Calculated properties

Formula & Symmetry & System & Method & Remark & Result \\
\hline
InAlO3 & R3c & +1% biaxial strain in the (0001) plane & DFT-PBE & - & energy relative to the unstrained cell 2.630 meV/atom; mean in-plane stress, positive in tension 4.245 GPa \\
NbSi5C6 & P3m1 & (0001) biaxial strain, ε = -1.6% & PET-OMat-S (machine-learned potential) & - & energy relative to the unstrained cell 9.535 meV/atom; mean in-plane stress, positive in tension -8.748 GPa \\
Y2Sc3N5 & C2/m & (001) biaxial strain, ε = +1.5% & DFT-PBEsol & - & energy relative to the unstrained cell 6.964 meV/atom; mean in-plane stress, positive in tension 5.982 GPa \\
Ti2NbN3 & P-3m1 & (0001) biaxial strain, ε = -0.5% & DFT-PBE & doubtful & energy relative to the unstrained cell 1.004 meV/atom \\
Ti12BCSi4 & P-62m & (0001) in-plane biaxial strain of +1.6%, no out-of-plane cell relaxation & SevenNet-l3i5 (machine-learned potential) & - & energy relative to the unstrained cell 8.021 meV/atom; mean in-plane stress, positive in tension 5.298 GPa \\
SiGe & Cm & +2.25% shear strain between [001] and [010] & SevenNet-0 (machine-learned potential) & - & energy relative to the unstrained cell 0.984 meV/atom; shear stress 0.642 GPa \\
ordered Mg0.5Cd0.25Zn0.25O & P4/mmm & (001) biaxial strain, ε = -3% & DFT-PBEsol & - & energy relative to the unstrained cell 18.99 meV/atom; mean in-plane stress, positive in tension -9.871 GPa \\
Ta2NbMoCo8 & P3m1 & (0001) biaxial strain, ε = +1.6% & PET-OMat-S (machine-learned potential) & - & energy relative to the unstrained cell 7.741 meV/atom; mean in-plane stress, positive in tension 5.953 GPa \\